| Compound | Space group | Case | Method | Remark | Result | observed |
|---|---|---|---|---|---|---|
| VS | Cmcm | - | PBEsol | - | calculated bandgap energy 0.00 eV | - |
| orthorhombic RhAuCu₄ | Pmmm, #47 | - | vdW-DF3-opt1 | - | average DOS within approximately ±0.2 eV of the Fermi level 0.717 states/eV per atom | - |
| orthorhombic Ba₃SiAlSn₂ | Imm2, #44 | same cell size and shape as Ba₃GaAlSn₂ | PET-MAD-S 1.6 (machine-learned potential) | - | bulk modulus K 30 GPa | - |
| tetragonal Zr₂MoGe₂ | P4/mbm, #127 | +3% biaxial strain parallel to (100), zero out-of-plane strain | r2SCAN | - | average nearest-neighbor distance 2.679 Å; shortest Ge nearest-neighbour distance 2.600 Å; longest center-to-vertex distance in the Ge coordination polyhedron 2.920 Å | - |
| BaBiPO6 | P312 | - | r2SCAN | - | bulk modulus K 104 GPa | - |
| rhombohedral TaVCN | R3̄m, #166 | - | r2SCAN | - | mean atomic volume 10.0 Å3/atom | - |
| Hf4Se3S | C2 | - | Hartree-Fock | - | mean atomic volume 20.2 Å3/atom | - |
| HfNbMoS6 | R3 | - | LDA | not the ground state; doubtful | formation energy from the elements -1.19 eV/atom | - |
| hexagonal TiZnIn | P6₃/mmc, #194 | - | MACE-MPA-0 (machine-learned potential) | - | bulk modulus K 79 GPa | - |
| perovskite MgGeO3 | Pnma | - | r²SCAN+D3(BJ) | - | energy difference ΔE with respect to the P4mm phase -235.8 meV/atom | - |
| tetragonal Co₃PtNi₂ | I4₁/amd, #141 | -1.2% biaxial strain parallel to (001) | EAM (force field) | - | mean atomic volume 11.3 Å3/atom | - |
| rhombohedral ZnAl₄As₄S | R3m, #160 | - | HSE06 | - | cell length a 3.994 Å; c-axis length 48.67 Å; crystal density 3.742 g cm⁻³; average nearest-neighbor distance 2.408 Å | - |
| CS14 | R-3m | +3% biaxial strain in the (0001) plane | rVV10 | - | conduction-band effective mass 0.50 m_e | - |
| tetragonal Cu₃AsTe₄ | I4̄2m, #121 | same cell size and shape as Cu₃SbTe₄ | HSE06 | - | calculated bandgap energy 0.00 eV | - |
| trigonal Mo₂CrRuN₄ | P3̄m1, #164 | ordered P3̄m1 structure with 18% unlike-atom pairs | r2SCAN | - | calculated bandgap energy 0.00 eV | - |
| trigonal V₂Pt₃S₅Se₅ | P3m1, #156 | - | rev-vdW-DF2 | - | mean atomic volume 19.5 Å3/atom | - |
| TiNiSi-type TiPtGe | - | - | r2SCAN | - | bulk modulus K 186 GPa | - |
| tetragonal ordered Sn₀.₅Ge₃.₅C | I4̄m2, #119 | +1.5% [100] uniaxial strain, lateral dimensions fixed | r2SCAN | - | calculated bandgap energy 0.00 eV | - |
| Mn3Si | Fm-3m | -0.5% biaxial strain in the (001) plane | MS-PBEl | - | average DOS within approximately ±0.2 eV of the Fermi level 0.469 states/eV per atom; Fermi velocity averaged over the Fermi surface 2.754 10⁵ m/s; spin polarisation near the Fermi level -84.57 %; largest atomic spin magnetic moment 1.409 μB | unstrained Mn3Si (D0_3, Fm-3m): ordered moment = 0.19 μB (for Mn, 4.2 K, B/D sites) |
| cubic Ba₂GaSbO₆ | Fm3̄m, #225 | - | PET-MAD-S 1.6 (machine-learned potential) | - | longitudinal wave velocity of the polycrystalline aggregate 6.275 km/s; shear sound speed (polycrystalline) 3.639 km/s; θ_D from elastic constants 509.9 K | - |
| orthorhombic Na₂CoS₂ | Ibam, #72 | - | HSE06 | doubtful: it relaxed to a cell whose proportions differ from the given one's by over 8% | net spin moment 0.60 μB per atom | - |
| monoclinic Pd₆Pt | C2/m, #12 | - | EAM (force field) | - | mean atomic volume 14.6 Å3/atom | - |
| Sr5CaCd4 | P4/mmm | - | r2SCAN | - | average DOS within approximately ±0.2 eV of the Fermi level 0.798 states/eV per atom | - |
| hexagonal Ni₇Sn | P6̄m2, #187 | -2.4% biaxial strain parallel to (0001) | PBEsol | - | average DOS within approximately ±0.2 eV of the Fermi level 1.491 states/eV per atom; spin polarisation near the Fermi level -55.74 %; largest atomic spin magnetic moment 0.484 μB; strain energy per atom 17.21 meV/atom; average in-plane stress (tensile positive) -10.47 GPa | - |